First-principles data

compound	symmetry	case	functional	remark	result
TiSi2	Cmcm	unsupported (001) film with a thickness of 1.78 nm, made, 10 atomic layers thick, [100] transport direction, T = 300 K	PBEsol on rescaled r²SCAN geometries	not checked against measurements	ballistic conductance per width 6.60 G₀/nm; ballistic conductance per cross-sectional area 0.289 ×10¹⁵ S/m²; ratio to the bulk's ballistic conductance per area 0.763; ratio to the bulk's conductivity (at the same constant relaxation time) 0.669
Pt2Si	I4/mmm	free-standing 0.33 nm thick (101) film, 3 atomic layers, both faces Pt-terminated and cut 0.82 Å above the next Si layer, 300 K, current along [010]	PBEsol on rescaled r²SCAN geometries	not checked against measurements	ballistic conductance per width (Fermi level shifted by -0.2 eV) 4.64 G₀/nm; ballistic conductance per width (Fermi level shifted by -0.1 eV) 4.58 G₀/nm; ballistic conductance per width (Fermi level shifted by +0.1 eV) 3.04 G₀/nm; ballistic conductance per width (Fermi level shifted by +0.2 eV) 2.36 G₀/nm
Pd2Al3	P-3m1	unsupported (11-20) film with a thickness of 0.42 nm, made, 2 atomic layers thick, [0001] transport direction, T = 300 K	RPBE on rescaled r²SCAN geometries	not checked against measurements	ballistic conductance per width 5.56 G₀/nm; ballistic conductance per cross-sectional area 1.01 ×10¹⁵ S/m²; ratio to the bulk's ballistic conductance per area 2.21; ratio to the bulk's conductivity (at the same constant relaxation time) 1.44
MoSi2	I4/mmm	unsupported (110) film with a thickness of 2.94 nm, made, slab of 13 atomic layers, ordered H adlayer (5.6 atoms/nm²) on the top surface, 300 K, transport along [1-1-1]	PBEsol on rescaled r²SCAN geometries	not checked against measurements	ballistic conductance per width 8.43 G₀/nm; ballistic conductance per cross-sectional area 0.222 ×10¹⁵ S/m²; ratio to the bulk's ballistic conductance per area 1.43; ratio to the bulk's conductivity (at the same constant relaxation time) 0.990; ratio to the clean film's ballistic conductance (along the same crystal direction) 0.932
Co	P6_3/mmc	unsupported (0001) film with a thickness of 1.19 nm, made, slab of 6 atomic layers, ordered O adlayer (9.6 atoms/nm²) on the top surface, 300 K, transport along [11-20]	r²SCAN on rescaled PBEsol geometries	not checked against measurements	ballistic conductance per width 11.4 G₀/nm; ballistic conductance per cross-sectional area 0.736 ×10¹⁵ S/m²; ratio to the bulk's ballistic conductance per area 0.694; ratio to the bulk's conductivity (at the same constant relaxation time) 0.564; share of the ballistic conductance in the majority spin channel 46 %